{"compound": "Co6MgScTi4", "space_group": "I4/mmm", "method": "r²SCAN", "calculated energy gap [eV]": 0.0}
{"compound": "tantalum diarsenide (TaAs2)", "system": "slab cut parallel to the (101) plane, approximately 10 Å thick, with Si on the outermost As sites", "method": "HSE", "calculated energy gap [eV]": 0.0}
{"compound": "GeNi2Si5Zr6", "space_group": "P1", "system": "closely spaced dopants", "method": "HSE12s", "remark": "doubtful: it includes the strain energy of another functional's geometry", "pair interaction energy (negative = attractive) [eV]": -0.006}
{"compound": "V5Se8", "space_group": "C2/m", "system": "neutral Se-on-V antisite (site 2 of 3), 26-atom cell, Se-rich", "method": "SevenNet-0 (machine-learned potential)", "ΔEf [eV]": 0.8}
{"compound": "antiperovskite tetracobalt nitride", "system": "Cd_Co center (14-fold site), 3.12% Cd doping", "method": "HISS", "total spin magnetic moment of the cell [μB]": 55.15, "maximum spin magnetic moment on a single atom [μB]": 2.173}
{"compound": "Ca3SrZn2(110)", "space_group": "P4mm", "system": "film thickness 7.9 Å", "method": "optPBE-vdW", "electron work function [eV]": 3.0}
{"compound": "Mn8Ga3Ge", "space_group": "Amm2", "method": "HSE", "density of states within about 0.4 eV of the Fermi energy [states/eV per atom]": 0.271, "spin polarization ratio near the Fermi energy [%]": -8.84, "maximum spin magnetic moment on a single atom [μB]": 4.195}
{"compound": "CuSbSe", "space_group": "Pnma", "method": "r²SCAN", "a-axis length [angstrom]": 12.35, "b [angstrom]": 4.122, "c-axis length [angstrom]": 5.849}
{"compound": "Cu2Ge2Mg2Y(11-20)", "space_group": "R-3m", "system": "film thickness 10.5 Å", "method": "r²SCAN", "mean nearest-neighbour distance [angstrom]": 2.574, "slab thickness between the outermost nuclei [angstrom]": 9.050, "shortest interatomic distance d_min [angstrom]": 2.426}
{"compound": "AgF4Na", "space_group": "I4/mcm", "system": "V_Na^0 center, cell size N_atoms = 24", "method": "r²SCAN", "total spin magnetic moment of the cell [μB]": 0.999, "maximum spin magnetic moment on a single atom [μB]": 0.106}
{"compound": "AgCLa2Ru", "space_group": "P4/mmm", "method": "HSE", "density of states within about 0.4 eV of the Fermi energy [states/eV per atom]": 0.405}
{"compound": "CGe3Si4", "space_group": "Pmm2", "system": "V_Si^0 center (next to 4 Ge), cell size N_atoms = 32", "method": "HISS", "calculated maximum gap around the Fermi energy [eV]": 0.406, "calculated highest occupied to lowest unoccupied eigenvalue gap [eV]": 0.406}
{"compound": "sinoite (disilicon dinitride oxide)", "system": "H_O center, sublattice concentration 1/12", "method": "HSE", "a-axis length [angstrom]": 8.942, "b [angstrom]": 5.512, "c-axis length [angstrom]": 4.860, "average bond length at the dopant site (2 nearest neighbors) [angstrom]": 1.716, "lattice volume change on a per-atom basis [%]": 0.745}
{"compound": "HgPb2S3(100)", "space_group": "C2/m", "system": "film thickness 6.0 Å", "method": "r²SCAN", "γ_surf [J/m^2]": 0.5}
{"compound": "In6N8SiZn", "space_group": "P-42m", "system": "Sn_Si center, sublattice concentration 1/4", "method": "HSE", "remark": "doubtful: it includes the strain energy of another functional's geometry", "substitution energy E_sub [eV]": 2.9}
{"compound": "lanthanum diselenide (LaSe2)", "space_group": "C2/m", "system": "F_i^0 center, Se-rich limit, 24-atom supercell", "method": "PBEsol+D3(BJ)", "remark": "doubtful: it includes the strain energy of another functional's geometry", "ΔEf [eV]": -2.6}